DFT results

We ran r2SCAN+rVV10 on C3H3N7O3 (P-1, no. 2) and found that its electron effective mass for density of states calculations is 19 m_e, its N_c at 300 K is 2e+21 cm⁻³, its energy difference between the first and second conduction bands is 0.00 eV, its effective mass of a hole (m*_h) is 4.1 m_e, its hole DOS effective mass is 7.5 m_e and its valence-band effective DOS at 300 K is 5.2e+20 cm⁻³.